Simulation summary

## interstitial H near the interface of pseudomorphic Si0.75Ge0.25 on Si(001), 1.3 Å into the Si0.75Ge0.25 from interface 1, bonded to 2 Si at charge +1, bonded to 1 Si at charge -1
HSE06 results
remark: one site in one model; a metastable level; this method missed its lab check; includes rebonding
defect transition level above the valence band of Si0.75Ge0.25 for charge -1 → 0, without lattice relaxation after the transition: 0.11 eV
energy gained by relaxing the defect in charge state 0 from the geometry of charge state -1: 0.23 eV
ΔQ (0/-1): 6.2 amu^½ Å

## Ge monovacancy in the vicinity of the Si0.75Ge0.25(001)/SiO2 interface with Si0.75Ge0.25 epitaxially strained to Si, 6.3 Å into the Si0.75Ge0.25 from interface 1, at a site bonded to 1 Ge + 3 Si
HSE06 results
remark: one site in one model; this method missed its lab check
defect transition level above the valence band of Si0.75Ge0.25 for charge 0 → -1, without lattice relaxation after the transition: 0.64 eV
energy gained by relaxing the defect in charge state -1 from the geometry of charge state 0: 0.28 eV
defect transition level above the valence band of Si0.75Ge0.25 for charge -1 → 0, without lattice relaxation after the transition: 0.12 eV
energy gained by relaxing the defect in charge state 0 from the geometry of charge state -1: 0.25 eV
ΔQ (0/-1): 6.8 amu^½ Å